First-principles data

CuSiPS (Pmn21) was studied in DFT (r2SCAN), where its ΔH_f equals -0.44 eV per atom.
MnLiF3 (R3c) was studied in r2SCAN+U, where its ΔH_f equals -3.03 eV per atom.
Zr2NbCuZn2 (P4/mmm) was studied in DFT (PBE), where its ΔH_f equals -0.13 eV per atom.
ScTiIr (Pnma) was studied in DFT (PBE), where its ΔH_f equals -0.78 eV per atom.
Within DFT (r2SCAN), WThK2O6 (Fm-3m) is found to have a ΔH_f of -2.82 eV per atom.
Within DFT (r2SCAN), Cu4Dy4K2S9 (C2/m) is found to have a ΔH_f of -1.66 eV per atom.
Mn2LuB6 (Immm) was studied in DFT (r2SCAN), where its ΔH_f equals -0.55 eV per atom.
Within DFT (r2SCAN), PdRhLu2 (Fm-3m) is found to have a ΔH_f of -0.97 eV per atom.
Within r2SCAN+rVV10, Ru2KP2 (I4/mmm) is found to have a ΔH_f of -0.71 eV per atom.
Within r2SCAN+rVV10, KTaTe2 (P21/m) is found to have a ΔH_f of -0.66 eV per atom.
Within rev-vdW-DF2, Bi3TeI (R3m) is found to have a ΔH_f of -0.19 eV per atom.
Hf2SiAsTe2 (P-4m2) was studied in DFT (r2SCAN), where its ΔH_f equals -0.83 eV per atom.
MgRa (Pm-3m) was studied in DFT (PBEsol), where its ΔH_f equals 0.01 eV per atom.
SrScN2 (R-3m) was studied in DFT (r2SCAN), where its ΔH_f equals -1.08 eV per atom.
Zn2AlSbN4 (Pmn21) was studied in DFT (r2SCAN), where its ΔH_f equals -0.40 eV per atom.
Within DFT (r2SCAN), BaNaP (P4/nmm) is found to have a ΔH_f of -0.96 eV per atom.
Within r2SCAN+D4, SiBrCl (P21/m) is found to have a ΔH_f of -0.94 eV per atom.
AlScMgO4 (P21/m) was studied in DFT (r2SCAN), where its ΔH_f equals -3.40 eV per atom.
Ti3AuN (Pm-3m) was studied in DFT (PBEsol), where its ΔH_f equals -1.13 eV per atom.
Within rev-vdW-DF2, ZnNaN (P63/mmc) is found to have a ΔH_f of -0.08 eV per atom.
Within DFT (r2SCAN), Cr2NiSe4 (C2/m) is found to have a ΔH_f of -0.69 eV per atom.
BiPd4Mn2Sb (R-3m) was studied in DFT (PBE), where its ΔH_f equals -0.22 eV per atom.
Within DFT (r2SCAN), TiCaN2 (P4/nmm) is found to have a ΔH_f of -1.65 eV per atom.
Within DFT (r2SCAN), Cu8Sr3BaO16 (Pmmm) is found to have a ΔH_f of -1.45 eV per atom.